When ordered Mg1.5Zn0.5In (space group Amm2, orthorhombic) is calculated with DFT (PBEsol) (remark: doubtful: it includes the strain energy of another functional's geometry), the formation energy referenced to the P-6m2 phases of MgIn and MgZn is 5.601 meV atom⁻¹.